Simulation summary

Compound; Symmetry; System; Method; Remark; Result
LaIrSiN; P4/nmm; Ga substituting for Si, 1 in 8; r²SCAN; -; electronic DOS in a window of about ±0.4 eV centered on the Fermi energy 0.319 states/eV per atom
Mo3ReS7Te; Pm; -; r2SCAN+rVV10; -; "electronic DOS in a window of about ±0.4 eV centered on the Fermi energy 0.243 states/eV per atom; degree of spin polarisation around EF 11.07 %; max. atomic spin moment ms 0.301 Bohr magnetons"
Pt8PdAl2; C2/m; -; WC; -; electronic DOS in a window of about ±0.4 eV centered on the Fermi energy 0.723 states/eV per atom
Ag-Zn-Al compound Ag4Zn2Al; Cmmm; -; HSE; doubtful; electronic DOS in a window of about ±0.4 eV centered on the Fermi energy 0.231 states/eV per atom
lanthanum silicide (La4Si3); I-43d; -; GGA-PBEsol; doubtful: the average over energy may be far from the value at the Fermi level itself, and can even change the other way; electronic DOS in a window of about ±0.4 eV centered on the Fermi energy 0.668 states/eV per atom
yttrium rhodium boride (YRh3B2); P6/mmm; Ga_B, on 1 of 12 sublattice sites; r²SCAN; -; electronic DOS in a window of about ±0.4 eV centered on the Fermi energy 0.355 states/eV per atom
ZrNi2Si2; I4/mmm; Cr substituting for Zr, 1 in 5; GGA-PBEsol; -; "electronic DOS in a window of about ±0.4 eV centered on the Fermi energy 0.599 states/eV per atom; degree of spin polarisation around EF 0.46 %; net spin magnetization integrated over the cell 1.961 Bohr magnetons; max. atomic spin moment ms 2.863 Bohr magnetons"
B2 LaIn; -; neutral La_In, 32-atom supercell; GGA-PBEsol; -; electronic DOS in a window of about ±0.4 eV centered on the Fermi energy 0.827 states/eV per atom
Ca-Y-Rh compound CaYRh2; P4/mmm; -; GGA-PBEsol; -; electronic DOS in a window of about ±0.4 eV centered on the Fermi energy 0.428 states/eV per atom
iridium zinc germanide (Ir6Zn5Ge); Cmmm; -; GGA-PBEsol; -; electronic DOS in a window of about ±0.4 eV centered on the Fermi energy 0.505 states/eV per atom
SrCaLa2In4; R-3m; Ag substituting for In (14-fold site), 1 in 16; r2SCAN-L; -; electronic DOS in a window of about ±0.4 eV centered on the Fermi energy 0.669 states/eV per atom
L12 Pt3In; -; Ga_Pt, on 1 of 24 sublattice sites; GGA-PBEsol; -; electronic DOS in a window of about ±0.4 eV centered on the Fermi energy 0.557 states/eV per atom
Ca-Ni-Cu-Al compound Ca3Ni6Cu2Al; C2/m; neutral Va_Ca (16-fold site), 36-atom supercell; BEEF-vdW; -; electronic DOS in a window of about ±0.4 eV centered on the Fermi energy 0.671 states/eV per atom
barium titanium sulfide (BaTi4S8); R-3m; Se_S (site 1 of 2), 12.5% Se substitution; r²SCAN; -; electronic DOS in a window of about ±0.4 eV centered on the Fermi energy 0.542 states/eV per atom
enargite-type Cu3SbS4; -; Hf_Sb, on 1 of 4 sublattice sites; DFT-LDA; -; electronic DOS in a window of about ±0.4 eV centered on the Fermi energy 0.352 states/eV per atom
tantalum niobium vanadium nitride (Ta2NbVN4); Pmm2; neutral Va_Nb, 32-atom supercell; GGA-PBEsol; -; "electronic DOS in a window of about ±0.4 eV centered on the Fermi energy 0.293 states/eV per atom; degree of spin polarisation around EF 1.33 %; net spin magnetization integrated over the cell 0.395 Bohr magnetons; max. atomic spin moment ms 0.201 Bohr magnetons"
Au-Ag-Sn compound AuAg2Sn2; I4mm; -; HSE; -; electronic DOS in a window of about ±0.4 eV centered on the Fermi energy 0.312 states/eV per atom
Ti-Mo compound Ti5Mo3; Pmm2; neutral Mo_Ti (site 4 of 4), 32-atom supercell; vdW-DF3-opt1; -; electronic DOS in a window of about ±0.4 eV centered on the Fermi energy 1.425 states/eV per atom
AgIn4SbSe8; R3m; neutral Va_Se (next to 1 Ag and 3 In), 28-atom supercell; vdW-DF2; -; electronic DOS in a window of about ±0.4 eV centered on the Fermi energy 0.203 states/eV per atom
tetragonal diplatinum silicide; -; Ag_Pt, on 1 of 16 sublattice sites; MS-PBEl; -; electronic DOS in a window of about ±0.4 eV centered on the Fermi energy 0.273 states/eV per atom
Mo-Al compound MoAl5; C2/c; Au_Al (next to 10 Al and 2 Mo), on 1 of 30 sublattice sites; r²SCAN; -; electronic DOS in a window of about ±0.4 eV centered on the Fermi energy 0.195 states/eV per atom
Hf3PdNiAuAl3; P3; neutral Hf_Al, 27-atom supercell; r²SCAN; -; electronic DOS in a window of about ±0.4 eV centered on the Fermi energy 0.505 states/eV per atom
tungsten indium oxide (WInO4); Cmmm; neutral In_W, 24-atom supercell; GGA-PBEsol; doubtful: the average over energy may be far from the value at the Fermi level itself, and can even change the other way; electronic DOS in a window of about ±0.4 eV centered on the Fermi energy 0.162 states/eV per atom
Sc-Cu-Sn compound Sc3Cu4Sn2; P31m; neutral Va_Cu (6-fold site), 27-atom supercell; r²SCAN; -; electronic DOS in a window of about ±0.4 eV centered on the Fermi energy 0.580 states/eV per atom